We ran PBEsol+DMFT on LaMnP2 (R-3m) (on the lattice of LaTiP2) and found that its calculated energy gap is 0.00 eV. When HgCdSeTe (P-4m2) is calculated with hybrid DFT (HSE06), the calculated energy gap is 0.54 eV. We ran DFT-LDA on α-tin monosulfide and found that its calculated energy gap is 0.90 eV. Measurements on it find a band gap of 1.08 eV (orthorhombic, single crystal, 300 K, indirect, optical absorption). We ran hybrid DFT (HSE06) on Mn6NiAs2 (P-62m) and found that its calculated energy gap is 0.00 eV.